DFT results

We ran Meep, on r²SCAN on Zr3ZnN (Cmcm) and found that its wire-grid extinction ratio at 365 nm is 25.6 dB and its wire-grid transmittance at 365 nm is 65 %.

We ran Meep, on r²SCAN on Y5AsSe4 (Immm) and found that its wire-grid extinction ratio at 365 nm is 8.6 dB and its wire-grid transmittance at 365 nm is 76 %.

When NiNb3Se6 (P6_322, No. 182) is calculated with Meep, on r²SCAN, the wire-grid extinction ratio at 365 nm is 22.6 dB and the wire-grid transmittance at 365 nm is 68 %.

When CaNbO3 (Pnma, No. 62) is calculated with Meep, on r²SCAN, the wire-grid extinction ratio at 365 nm is 1.9 dB and the wire-grid transmittance at 365 nm is 89 %.